Within r2SCAN meta-GGA, FeCo2Ni [I-4m2] is found to have a reflectance at 450 nm of 57 %, a reflectance at 550 nm of 62 %, a reflectance at 633 nm of 63 % and a reflectance at 650 nm of 63 %.
Within r2SCAN+rVV10, BaPdAl [P4/nmm] is found to have a reflectance at 450 nm of 52 %, a reflectance at 550 nm of 63 %, a reflectance at 633 nm of 68 % and a reflectance at 650 nm of 68 %.